Calculated properties

| Formula | System | Method | Si rise (t = 3.81 fs) [Å] | Si rise (t = 7.98 fs) [Å] | Si rise (t = 11.64 fs) [Å] | Si rise (t = 16.37 fs) [Å] | Si rise (t = 21.75 fs) [Å] | Si rise (t = 27.96 fs) [Å] |
|---|---|---|---|---|---|---|---|---|
| α-cristobalite SiO2(101) with 4.9 single silanols per nm², then modified (OH replaced by Cl: 1.2 per nm²) | recoil ejection of Si from the surface, T = 0 K, cell area A = 1.63 nm², E_recoil = 30.48 eV, outward and ⊥ surface, Si bound to 4 substrate O atoms, height −2.77 Å relative to the topmost atom, single trajectory | r2SCAN molecular dynamics | 0.54 | 1.07 | 1.51 | 2.03 | 2.55 | 3.07 |